DFT results

| Crystal | Symmetry | System | Functional | Remark | Result |
|---|---|---|---|---|---|
| CuBiO₂ | P2₁/m, #11 | Bi_Cu, growth conditions most conducive to defect formation | r2SCAN+rVV10 with HSE06 band edges | further charges may be stable | defect formation energy E^f for a mid-gap Fermi level 1.36 eV |
| 15R-SiC | R3m, #160 | V_C, 3a site at (0, 0, 0.32) | r2SCAN with HSE06 band edges | - | emission FWHM at room temperature for hole capture in charge state +1 0.49 eV |
| Cu8O7 | Cm | (100) surface, ending in O over 4 Cu | DFT-r2SCAN | - | WF 5.14 eV |
| C-type Y₂O₃ | - | Cl_O | PBE0 | - | (0/1+) charge transition level above the VBM 5.28 eV; (1-/0) charge transition level above the VBM 5.55 eV |
| 2H-AlN | - | B_Al–C_N pair | PBE0 | B_Al–C_N(+5) has rearranged away from the named sites; B_Al–C_N(+5) may not be converged; C_N(+4) may not be converged | complex binding energy (positive if bound) for B_Al¹⁺ + C_N⁴⁺ → (B_Al-C_N)⁵⁺ 2.95 eV |
| CdAg₂SiTe₂Se₂(1 1 3) slab | Fmm2, #42 | Te-terminated, with Si beneath, from the bulk band edges | DFT-HSE06 | - | VBM depth below vacuum 5.29 eV |
| MoCu₂O₄ | Fddd, #70 | Hᵢ | DFT-HSE06 | further charges may be stable | (1-/1+) charge transition level above the VBM 1.22 eV; (1-/1+) charge transition level below the CBM 1.32 eV |
| α-BeO | - | V_O | r2SCAN with HSE06 band edges | further charges may be stable | (1+/2+) charge transition level above the VBM 4.07 eV; (1+/2+) charge transition level below the CBM 5.51 eV; (0/1+) charge transition level above the VBM 4.24 eV; (0/1+) charge transition level below the CBM 5.34 eV; (2-/0) charge transition level above the VBM 8.51 eV; (2-/0) charge transition level below the CBM 1.07 eV |